compound	case	theory	remark	result
N on O's site with added H near the interface of amorphous Al2O3 on amorphous InGaZn4O7	0.3 Å into the amorphous Al2O3 from interface 1	HSE	one site in one model; includes a wider rearrangement of the stack; not checked against measurements	binding energy (positive if bound) relative to a free H atom (charge +3 before and after) 4.37 eV; binding energy (positive if bound) relative to a free H atom (charge +2 before and after) 3.84 eV; binding energy (positive if bound) relative to a free H atom (charge 0 before and after) 4.53 eV; binding energy (positive if bound) relative to a free H atom (Fermi level at mid-gap of amorphous InGaZn4O7) 4.47 eV
substitutional carbon (C_O) with additional hydrogen near the a-HfO2/a-In3GaZn2O8 heterointerface	at a depth of 2.5 Å in amorphous In3GaZn2O8 from interface 1	r²SCAN	one site in one model; includes a wider rearrangement of the stack; its depth differs with its charge; the passivant doesn't stay bonded at the defect; not checked against measurements	binding energy (positive if bound) relative to a free H atom (charge +4 before and after) 0.47 eV; binding energy (positive if bound) relative to a free H atom (charge +3 before and after) 3.34 eV; binding energy (positive if bound) relative to a free H atom (Fermi level at the VBM of amorphous In3GaZn2O8) 3.46 eV; binding energy (positive if bound) relative to a free H atom (Fermi level at mid-gap of amorphous In3GaZn2O8) 2.87 eV; binding energy (positive if bound) relative to a free H atom (Fermi level at the CBM of amorphous In3GaZn2O8) 2.28 eV
near-interfacial V_O defect with one H atom added, a-HfO2 on a-SiO2	at a depth of 0.3 Å in amorphous HfO2 from interface 1	HSE	one site in one model; its depth differs with its charge; not checked against measurements	binding energy (positive if bound) relative to a free H atom (charge -1 before and after) 3.39 eV; binding energy (positive if bound) relative to a free H atom (Fermi level at the CBM of amorphous HfO2) 2.84 eV
C_Si + H near the 4H-SiC/SiO2 interface (polar faces)	1.4 Å inside 4H-SiC from interface 2, SiO2/4H-SiC on the (000-1) C face	r²SCAN	one site in one model; not checked against measurements	binding energy (positive if bound) relative to a free H atom (charge +1 before and after) 3.32 eV; binding energy (positive if bound) relative to a free H atom (charge 0 before and after) 1.81 eV; binding energy (positive if bound) relative to a free H atom (charge -1 before and after) 2.50 eV; binding energy (positive if bound) relative to a free H atom (Fermi level at mid-gap of 4H-SiC) 1.81 eV; binding energy (positive if bound) relative to a free H atom (Fermi level at the CBM of 4H-SiC) 2.10 eV